Simulation summary

* Si(100)-2×1:H, with a single H on every dimer atom, reaction Si-H* + MoO2Cl2 → Si-MoO2Cl* + HCl (with one of its O inserted into a bond of the surface), lateral cell area 1.18 nm², under 10 Pa of gas: transition-state theory on rev-vdW-DF2//r2SCAN+rVV10 (remark: not checked against measurements; a lower, reacted state exists; a structure isn't fully relaxed; other bonds change too; with estimated vibrations) kB T² d ln k_des/dT for the gaseous product at 250 °C 0.38 eV, lg(k_des/s⁻¹) for gaseous product desorption, T = 250 °C 10.8